DFT results

Ge3Si2C (space group Imm2), -1.5% uniaxial strain along [001]; SevenNet-0 (machine-learned potential); elastic strain energy: 0.760 meV/atom; uniaxial normal stress (compression negative): -0.919 GPa
GeO₄Sn (space group P-3m1), +2% biaxial (0001) strain at constant perpendicular cell length; LDA; elastic strain energy: 12.16 meV/atom; direction-averaged in-plane stress σip (positive for tension): 7.821 GPa
Bi₂FeMnO₆ (space group R3), +3% equibiaxial strain in (0001); SevenNet-l3i5 (machine-learned potential); elastic strain energy: 16.63 meV/atom; direction-averaged in-plane stress σip (positive for tension): 6.822 GPa
Co₆Ge₆Hf (space group P6/mmm), uniaxially strained by -1% along [11-20]; PET-OMat-S (machine-learned potential); elastic strain energy: 0.998 meV/atom; uniaxial normal stress (compression negative): -2.473 GPa
Ga3AlN4 (space group P-43m), -0.5% uniaxial strain along [111]; GGA-PBEsol; elastic strain energy: 0.345 meV/atom; uniaxial normal stress (compression negative): -1.867 GPa
O₄SiSn (space group Cmmm), +0.8% equibiaxial strain in (001); r2SCAN+D3(BJ); elastic strain energy: 1.495 meV/atom; direction-averaged in-plane stress σip (positive for tension): 3.647 GPa
Al₂As₅In₅P₂ (space group R3m), uniaxially strained by +2% along [0001]; MACE-MPA-0 (machine-learned potential); elastic strain energy: 3.072 meV/atom; uniaxial normal stress (compression negative): 1.828 GPa
Ge₃Si (space group R-3m), +3% shear deformation between [11-20] and [1-100]; Tersoff (force field); elastic strain energy: 3.706 meV/atom; shear stress: 1.797 GPa
Cd₂Hf (space group P6₃/mmc), -1% equibiaxial strain in (0001); PET-MAD-S 1.6 (machine-learned potential); elastic strain energy: 2.875 meV/atom; direction-averaged in-plane stress σip (positive for tension): -2.310 GPa
Mg2ScGa3O8 (space group Cm), -0.75% biaxial strain in the (001) plane; MACE-MPA-0+D3(BJ) (machine-learned potential); elastic strain energy: 0.771 meV/atom; direction-averaged in-plane stress σip (positive for tension): -1.525 GPa
CCaO₃ (space group Pnma), +2.4% equibiaxial strain in (001); SevenNet-0+D3(BJ) (machine-learned potential); elastic strain energy: 3.318 meV/atom; direction-averaged in-plane stress σip (positive for tension): 1.778 GPa
HfSnS2Se2, sheet, +1.5% uniaxial strain along a shortest lattice vector; GGA-PBEsol; elastic strain energy: 1.729 meV/atom; in-plane uniaxial stress (+ tensile, − compressive): 0.965 N/m
HfSe₂Te₂Ti, 2D form, +2% equibiaxial in-plane strain; GGA-PBEsol; elastic strain energy: 6.255 meV/atom; average in-plane stress σ2D (+ tensile, − compressive): 1.231 N/m
AuCuNa₄P₂ (space group C2/m), +3% equibiaxial strain in (100); SevenNet-0 (machine-learned potential); elastic strain energy: 5.786 meV/atom; direction-averaged in-plane stress σip (positive for tension): 1.381 GPa
Mg2CdZnS4 (space group I-42m), +2.4% biaxial strain in the (001) plane, other dimensions held; PET-MAD-S 1.6 (machine-learned potential); elastic strain energy: 10.46 meV/atom; direction-averaged in-plane stress σip (positive for tension): 2.950 GPa
SSeTi₂ (space group Pmm2), +3.6% equibiaxial strain in (010); SevenNet-l3i5 (machine-learned potential); elastic strain energy: 29.48 meV/atom; direction-averaged in-plane stress σip (positive for tension): 7.847 GPa
GaIn₄Sb₅ (space group R3m), uniaxially strained by -1% along [11-20]; GGA-PBE; elastic strain energy: 0.589 meV/atom; uniaxial normal stress (compression negative): -0.533 GPa
CuI, 2D form, uniaxial strain of +3% in the sheet plane, transverse to the shortest primitive vector; PET-OMat-S (machine-learned potential); elastic strain energy: 3.447 meV/atom; in-plane uniaxial stress (+ tensile, − compressive): 0.837 N/m
γ-InSe (space group R3m), uniaxially strained by +0.8% along [11-20]; PET-OMat-S+D3(BJ) (machine-learned potential); elastic strain energy: 0.305 meV/atom; uniaxial normal stress (compression negative): 0.414 GPa
HfN₃TiV (space group I4mm), -1% equibiaxial strain in (001); MACE-MPA-0 (machine-learned potential); elastic strain energy: 3.575 meV/atom; direction-averaged in-plane stress σip (positive for tension): -5.755 GPa
B3 BeSe, +3% shear deformation between [110] and [001]; GGA-PBE; elastic strain energy: 3.232 meV/atom; shear stress: 1.991 GPa
CdGa₄O₈Zn (space group C2/m), +0.5% equibiaxial strain in (001); GFN1-xTB (tight binding); elastic strain energy: 0.301 meV/atom; direction-averaged in-plane stress σip (positive for tension): 0.839 GPa
Al₂Ge₃Li₂O₁₂Si (space group P1), uniaxially strained by -1.6% along [100]; rigid-ion Morse (force field); elastic strain energy: 1.277 meV/atom; uniaxial normal stress (compression negative): -2.380 GPa
W2MoS3Se3 (space group Cm), +0.8% biaxial strain in the (001) plane; optB88-vdW; elastic strain energy: 1.007 meV/atom; direction-averaged in-plane stress σip (positive for tension): 0.959 GPa